Simulation summary

Task: estimate the DFT (PBEsol) result for CsKS2 (P-62m).
Answer: mixing energy relative to KS and CsS in the P$\bar{6}$2m structure 10.83 meV/atom